Calculated properties

* SnMe(NMe2)3 adsorbed on hydroxylated α-Al2O3(0001), with 15.3 bridging OH per nm², non-dissociative adsorption, θ = 0.73 nm⁻²: r²SCAN+rVV10 E_def(surface) 0.16 eV, ΔE_def of the adsorbate 0.26 eV, E_int between the deformed adsorbate and surface -1.53 eV, Ec^nl contribution to E_ads -0.65 eV